Computed values

[DFT (r2SCAN)] Au (gold), +3% biaxial strain in the (110) plane: ρ(300 K) = 3.6 μΩ·cm; vs experiment: unstrained Au (Fm-3m): resistivity = 2.2 μΩ cm (bulk value)
[DFT-PBEsol] NbTiCN in P3m1, on the lattice of NbWCN (remark: doubtful): ρ(300 K) = 87.3 μΩ·cm
[DFT (r2SCAN)] NbAgCuAl in P4mm: ρ(300 K) = 10.7 μΩ·cm
[DFT (r2SCAN)] Au2InSn in P-6m2, on the lattice of Au2AgSn: ρ(300 K) = 10.8 μΩ·cm